| Compound | System | Method | Remark | Total cross section for ionization by electron impact at 10 eV [Å²] | Total cross section for ionization by electron impact at 12 eV [Å²] | Total cross section for ionization by electron impact at 15 eV [Å²] | Total cross section for ionization by electron impact at 20 eV [Å²] | Total cross section for ionization by electron impact at 30 eV [Å²] | Total cross section for ionization by electron impact at 50 eV [Å²] |
|---|---|---|---|---|---|---|---|---|---|
| gaseous InH3(py) | name: trihydrido(pyridine)indium | binary-encounter-Bethe (BEB) theory on G0W0 levels//ωB97X-D3(BJ) | not checked against measurements | 0.190 | 1.30 | 3.42 | 7.27 | 12.9 | 17.7 |